First-principles data

adsorbed BOCH(CH2N(CH3)2)(CH3) on the (111) surface of copper by rev-vdW-DF2 -> shortest bond from adsorbate B to surface Cu 2.04 Å, B-O bond length within the adsorbate 1.33 Å, O-C bond length within the adsorbate 1.47 Å, longest C-C bond length within the adsorbate 1.54 Å, longest C-N bond length within the adsorbate 1.48 Å